{"formula": "KTlBe2Cl6", "sg": "C2/c", "xc": "r²SCAN+rVV10", "energy of formation [eV per atom]": -1.71}
{"formula": "copper scandium sulfide Cu2ScS3", "sg": "#65", "xc": "r2SCAN", "energy of formation [eV per atom]": -0.99}